{"formula": "Ta(CH3)I4* dissociation to TaI4* + CH3* on Al3Ta(110)-Al", "xc": "harmonic transition-state theory on r2SCAN+rVV10//rev-vdW-DF2", "remark": "the same calculation in rev-vdW-DF2 missed its lab check on barriers", "log10 k_fwd (s⁻¹) at 200 °C": 7.3, "log10 k_fwd (s⁻¹) at 300 °C": 8.2, "log10 k_fwd (s⁻¹) at 400 °C": 8.9, "log10 of the reverse rate coefficient in s⁻¹ per surface site at 300 °C, for unit coverages of the reacting species": -0.2}